DFT results

NdTa3O9 (P21/m) by r2SCAN shifted to the HSE06 gap (remark: 4f levels left out) => direct-transition absorption onset at α = 1 × 10⁴ cm⁻¹ 5.01 eV, computed excess of the optical onset over the energy gap 0.20 eV, direct-transition absorption onset at α = 10 × 10⁴ cm⁻¹ 5.15 eV, α_direct at λ = 589 nm 0.00 per μm, maximum theoretical PV efficiency for a 0.5-micrometer-thick absorber (direct absorption only) 0.0 %
monoclinic NiSb₂F₈ (C2/c, #15) by r2SCAN+U => 3d-projected electron count per Ni site in the occupied bands 8.1, centroid of the occupied Ni 3d PDOS (E_VBM = 0) -2.01 eV, 5s-projected electron count per Sb site in the occupied bands 1.7, centroid of the occupied Sb 5s PDOS (E_VBM = 0) -4.81 eV, 5p-projected electron count per Sb site in the occupied bands 1.1, centroid of the occupied Sb 5p PDOS (E_VBM = 0) -3.38 eV
Lu2OsB6 (Pbam) by r²SCAN (remark: metallic, and in good metals electrons carry most of the heat) => ratio of bulk modulus to shear modulus 1.08, speed of longitudinal sound waves 6.82 km s⁻¹, shear-wave speed cs 4.39 km s⁻¹, mean sound velocity vm 4.82 km s⁻¹, T_Debye 663 K, amorphous limit of the lattice thermal conductivity 1.8 W/m·K
Zr3Ni8Au (P3m1) by r²SCAN => DOS at the Fermi level 0.72 per eV per atom
Au3GaSb (P21/m) by r²SCAN => average Bader charge of Au -0.44 e, average Bader charge of Ga 0.70 e, average Bader charge of Sb 0.63 e
monoclinic BiBrCl₄ (C2/c, #15) by r2SCAN+rVV10 => effective mass of electrons in the [101] direction 0.61 mₑ, electron effective mass me* at 6° to [101̄] 47 mₑ
monoclinic CrReO₄ (C2/m, #12) by r2SCAN+U => ε2 at 0.5 eV excluding the intraband (Drude) term 5.1, ε2 at 0.75 eV excluding the intraband (Drude) term 5.9, ε2 at 1 eV excluding the intraband (Drude) term 5.2, ε2 at 1.25 eV excluding the intraband (Drude) term 4.7, ε2 at 1.5 eV excluding the intraband (Drude) term 5.3, ε2 at 2 eV excluding the intraband (Drude) term 7.7
rhombohedral ZrAg₂Zn₉ (R3̄m, #166) by r²SCAN => second-order elastic constant C11 148 GPa, second-order elastic constant C12 107 GPa, second-order elastic constant C13 59.4 GPa, second-order elastic constant C33 185 GPa, second-order elastic constant C44 36.8 GPa, second-order elastic constant C14 10.4 GPa